Within r2SCAN+rVV10, Ba2ZnP2 (space group Cmc21) is found to have a first-neighbor distance r(Zn–P) of 2.39 Å and a first-neighbor distance r(Ba–P) of 3.20 Å.
BiSbF8 (space group P21/m) was studied in r2SCAN+rVV10, where its first-neighbor distance r(Sb–F) equals 1.86 Å and its first-neighbor distance r(Bi–F) equals 2.21 Å.